TaC (No. 225), Pt_Ta defect, chemical potentials bounded by the elemental phases or spontaneous vacancy formation, competing compounds not considered by RPBE on r2SCAN geometries (remark: not checked against measurements) → heat of solution of bulk platinum at the Ta-rich limit 4.33 eV, heat of solution of bulk platinum at the C-rich limit 3.91 eV
CoSi2 (No. 225), Mo_Co defect, chemical potentials bounded by the elemental phases or spontaneous vacancy formation, competing compounds not considered by PBEsol on r2SCAN geometries (remark: not checked against measurements) → heat of solution of bulk molybdenum at the Co-rich limit 2.89 eV, heat of solution of bulk molybdenum at the Si-rich limit 1.15 eV
amorphous hydrogenated carbon (a-C:H) containing 36 at.% hydrogen (C96H54 model), one triplet O2 molecule, lowest-energy solute site in one amorphous cell, centred 2.33 Å from the nearest atom of the solute-free host, minimum solute–host separation r(O–H) = 2.41 Å by PBE0-D3(BJ) on r2SCAN+rVV10 geometries (remark: not checked against measurements; the glass is a bond-switching model; the search can miss sites where the gas takes an electron or reacts) → E_sol (vs. free gas, < 0 if bound) -0.07 eV
TiN (No. 225), F_i defect, most stable position, F coordination: 4 Ti + 4 N, F precursor: HF, by-product: H2 by r2SCAN (remark: not checked against measurements) → energy of solution ΔE_sol (ZPE not included) 5.15 eV, heat of solution with zero-point correction 5.14 eV
MoSi2 (I4/mmm), Ti on Si's site by PBEsol on r2SCAN geometries (remark: not checked against measurements; may not be converged with the cell's size) → defect formation energy of dissolved Ti, chemical potentials fixed by bulk Ti and bulk Si 1.12 eV
Ti2N (No. 136), W_Ti defect, chemical potentials bounded by the elemental phases or spontaneous vacancy formation, competing compounds not considered by RPBE on r2SCAN geometries (remark: not checked against measurements) → heat of solution of bulk tungsten at the Ti-rich limit 1.47 eV, heat of solution of bulk tungsten at the N-rich limit -0.31 eV
organosilicate glass (SiCOH) with CH2 as a quarter of its bridges (modelled as Si32C16O48H32), one Kr atom, at one cell's lowest site, centred 2.76 Å from the nearest atom of the undisturbed glass, closest contact Kr to H 2.89 Å by PBE0-D3(BJ) on r2SCAN+rVV10 geometries (remark: not checked against measurements; the glass is a bond-switching model) → E_sol (vs. free gas, < 0 if bound) -0.31 eV
an extra Ca atom in amorphous SiOₓ with x = 1.5, charge +2, Fermi level at mid-gap, mean over cells' lowest sites by PBEsol on r2SCAN geometries (remark: not checked against measurements; the glass is a bond-switching model; the glass settled further in some cells) → formation energy with μ_Ca = E(bulk Ca) -0.23 eV, solution energy relative to a free Ca atom -2.33 eV
TiAl3 (No. 139), chlorine trapped by the titanium vacancy, Cl with 3 Ti and 9 Al neighbors, one Al leaving its site to form the antisite Al_Ti, incl. vacancy formation, μ_Cl from Cl2(g), μ_Ti from pure Ti by r2SCAN (remark: not checked against measurements) → energy of solution ΔE_sol (ZPE not included) 3.11 eV, heat of solution with zero-point correction 3.14 eV
TiSi (Pnma), interstitial N, most stable site, N next to 4 Ti and 2 Si, N taken from NH3 with release of H2 by r2SCAN (remark: not checked against measurements) → energy of solution ΔE_sol (ZPE not included) 1.54 eV, heat of solution with zero-point correction 1.10 eV
an extra Co atom in amorphous HfO2, charge +2, Fermi level at mid-gap, mean over cells' lowest sites by HSE06 on r2SCAN geometries (remark: not checked against measurements; a learned potential made the glass) → solution energy relative to a free Co atom -3.67 eV
CuAl2 (I4/mcm), Pt on Cu's site by RPBE on r2SCAN geometries (remark: not checked against measurements) → defect formation energy of dissolved Pt, chemical potentials fixed by bulk Pt and bulk Cu -1.70 eV
hydrogenated amorphous Si network (H12Si108) in which 10% of the atoms are H, one CO molecule, lowest-energy solute site in one amorphous cell, centred 2.21 Å from the nearest atom of the solute-free host, minimum solute–host separation r(C–H) = 2.39 Å by PBE0-D3(BJ) on r2SCAN+rVV10 geometries (remark: not checked against measurements; a learned potential made the glass; for the intact gas, which may also react with the glass) → E_sol (vs. free gas, < 0 if bound) -0.01 eV
interstitial Bi atom in amorphous hydrogenated silicon carbonitride, a-SiCN:H, containing 39 at.% H, q = -1 e, Fermi level in mid-gap, arithmetic mean over the global-minimum sites of the cells by DD-PBE0 on r2SCAN geometries (remark: not checked against measurements; the glass is a bond-switching model) → solution energy relative to a free Bi atom 0.02 eV
extra ruthenium atom in amorphous hydrogenated silicon carbide (a-SiC:H) with H content of 42%, q = +2 e, Fermi level in mid-gap, arithmetic mean over the global-minimum sites of the cells by PBEsol on r2SCAN geometries (remark: not checked against measurements; the glass is a bond-switching model) → formation energy with μ_Ru = E(bulk Ru) 3.76 eV, solution energy relative to a free Ru atom -4.00 eV
TiTaN2 (I41/amd), interstitial Co, an ordered alloy by RPBE on r2SCAN geometries (remark: not checked against measurements) → heat of solution of Co from bulk cobalt 5.35 eV
In atom inserted into amorphous Al2O3, q = +2 e, Fermi level in mid-gap, arithmetic mean over the global-minimum sites of the cells by DD-PBE0 on r2SCAN geometries (remark: not checked against measurements; a learned potential made the glass) → solution energy relative to a free In atom -0.69 eV
amorphous SiCN:H with a hydrogen content of 21 at.% (simulation cell Si46N32C26H28), one triplet O2 molecule, lowest-energy solute site in one amorphous cell, centred 2.49 Å from the nearest atom of the solute-free host, minimum solute–host separation r(O–H) = 2.44 Å by rev-vdW-DF2 on r2SCAN+rVV10 geometries (remark: not checked against measurements; the glass is a bond-switching model; the search can miss sites where the gas takes an electron or reacts; for the intact gas, which may also react with the glass) → E_sol (vs. free gas, < 0 if bound) -0.27 eV
NiSi (No. 62), Sn_Ni defect, chemical potentials bounded by the elemental phases or spontaneous vacancy formation, competing compounds not considered by RPBE on r2SCAN geometries (remark: not checked against measurements) → heat of solution of bulk tin at the Ni-rich limit 4.19 eV, heat of solution of bulk tin at the Si-rich limit 3.27 eV
hydrogenated amorphous silicon nitride (SiN:H) with 20% H (modelled as Si44N62H26), one H2 molecule, at one cell's lowest site, centred 2.2 Å from the nearest atom of the undisturbed glass, closest contact H to H 2.15 Å by r2SCAN+rVV10 (remark: not checked against measurements; the glass is a bond-switching model) → E_sol (vs. free gas, < 0 if bound) 0.01 eV, ΔZPE of dissolution 0.10 eV
ZrN (No. 225), Si_Zr defect, chemical potentials bounded by the elemental phases or spontaneous vacancy formation, competing compounds not considered by r2SCAN (remark: not checked against measurements) → heat of solution of bulk silicon at the Zr-rich limit 4.76 eV, heat of solution of bulk silicon at the N-rich limit 2.54 eV
Pt (No. 225), B–vacancy complex, B coordinated by 5 Pt, vacancy formation energy included, relative to α-rhombohedral boron by RPBE on rescaled r2SCAN geometries (remark: not checked against measurements; run without spin, though r2SCAN would give the crystal moments) → energy of solution ΔE_sol (ZPE not included) -0.02 eV
amorphous silicon oxycarbide with 9% C and no H (modelled as Si42C10O64), one Ar atom, at one cell's lowest site, centred 3.41 Å from the nearest atom of the undisturbed glass, closest contact Ar to O 3.42 Å by PBE0-D3(BJ) on r2SCAN+rVV10 geometries (remark: not checked against measurements; the glass is a bond-switching model) → E_sol (vs. free gas, < 0 if bound) -0.24 eV
an extra Cu atom in amorphous Ta39Al14N47, relaxed from the largest voids, mean over sites by PBEsol on r2SCAN geometries (remark: not checked against measurements; a learned potential made the glass) → formation energy with μ_Cu = E(bulk Cu) 1.24 eV
organosilicate glass (SiCOH) with CH3/Si = 1/3 (Si30C10O55H30 model), one N2 molecule, lowest-energy solute site in one amorphous cell, centred 2.64 Å from the nearest atom of the solute-free host, minimum solute–host separation r(N–H) = 2.83 Å by PBE0-D3(BJ) on r2SCAN+rVV10 geometries (remark: not checked against measurements; the glass is a bond-switching model) → E_sol (vs. free gas, < 0 if bound) -0.23 eV
BPSG with an atomic ratio B:P:Si = 3:2:14 (modeled as Si28B6P4O75), one H2O molecule, lowest-energy solute site in one amorphous cell, centred 2.32 Å from the nearest atom of the solute-free host, minimum solute–host separation r(H–O) = 1.54 Å by rev-vdW-DF2 on r2SCAN+rVV10 geometries (remark: not checked against measurements; the glass is a bond-switching model) → E_sol (vs. free gas, < 0 if bound) -0.95 eV
Nb2N (No. 162), Al_N defect, lowest-energy inequivalent site, rich limits bounded by the elemental phases or spontaneous vacancy formation, competing compounds not considered by r2SCAN (remark: not checked against measurements) → heat of solution of bulk aluminum at the Nb-rich limit 3.40 eV, heat of solution of bulk aluminum at the N-rich limit 6.55 eV
an extra Ru atom in amorphous Y2Si2O7, charge +4, Fermi level at mid-gap, mean over cells' lowest sites by r2SCAN+rVV10 on r2SCAN geometries (remark: not checked against measurements; a learned potential made the glass) → formation energy with μ_Ru = E(bulk Ru) 5.71 eV, solution energy relative to a free Ru atom -0.96 eV
TiSi2 (No. 70), Ru_Si defect by RPBE on r2SCAN geometries (remark: not checked against measurements) → defect formation energy of dissolved Ru, chemical potentials fixed by bulk Ru and bulk Si 1.22 eV
titanium diboride (No. 191), Cu substitutional on B, chemical-potential range limited by precipitation of the pure elements or by vacancies forming spontaneously, without other compounds as competing phases by PBEsol on r2SCAN geometries (remark: not checked against measurements; may not be converged with the cell's size) → heat of solution of bulk copper at the Ti-rich limit 1.93 eV, heat of solution of bulk copper at the B-rich limit 3.63 eV
Ti5Si3 (No. 193), Cu_Ti defect, lowest-energy inequivalent site, rich limits bounded by the elemental phases or spontaneous vacancy formation, competing compounds not considered by PBEsol on r2SCAN geometries (remark: not checked against measurements) → heat of solution of bulk copper at the Ti-rich limit 1.67 eV, heat of solution of bulk copper at the Si-rich limit 0.33 eV
IrSi (No. 62), H_i defect, minimum-energy configuration, H uptake from H2 gas by RPBE on rescaled r2SCAN geometries (remark: not checked against measurements) → energy of solution ΔE_sol (ZPE not included) 0.72 eV, zero-point-corrected dissolution energy (zero-point term from r²SCAN) 0.73 eV